Compound; Space group; System; Method; Result
α-quartz silicon dioxide; P3221; +1% biaxial strain parallel to (0001); PBEsol; "energy relative to the unstrained cell 0.241 meV/atom; mean in-plane stress, positive in tension 0.722 GPa"
CoNi2Cu2; R3m; +0.75% biaxial strain in the (0001) plane; EAM (force field); "energy relative to the unstrained cell 1.229 meV/atom; mean in-plane stress, positive in tension 2.269 GPa"
3C-silicon carbide; -; +0.75% biaxial strain parallel to (110); PBE; "energy relative to the unstrained cell 1.888 meV/atom; mean in-plane stress, positive in tension 3.994 GPa"
WNb2Mo3Co7; R3m; +0.75% biaxial strain parallel to (11-20); MACE-MPA-0 (machine-learned potential); "energy relative to the unstrained cell 1.706 meV/atom; mean in-plane stress, positive in tension 2.745 GPa"
HfZrO4; Pmmn; +2.4% biaxial strain in the (001) plane; MACE-MPA-0 (machine-learned potential); "energy relative to the unstrained cell 21.45 meV/atom; mean in-plane stress, positive in tension 12.03 GPa"
nickel(II) selenide; Fm-3m; +1.5% biaxial strain in (001), no Poisson relaxation; PET-OMAD-S (machine-learned potential); "energy relative to the unstrained cell 6.506 meV/atom; mean in-plane stress, positive in tension 4.612 GPa"
Cd2MgZnS2Se2; Fmm2; -2.4% uniaxial strain along [010]; PBE; "energy relative to the unstrained cell 2.632 meV/atom; uniaxial stress, positive in tension -1.298 GPa"
Bi3TeSe2; P-3m1; -3% biaxial strain parallel to (0001); PBE+D3(BJ); "energy relative to the unstrained cell 13.29 meV/atom; mean in-plane stress, positive in tension -2.310 GPa"